Computed values

V2AlC (vanadium aluminum carbide) in P63/mmc, hexagonal, Cr diffusing interstitially by RPBE on r2SCAN geometries → Cr magnetic moment at the saddle point 0.52 Bohr magnetons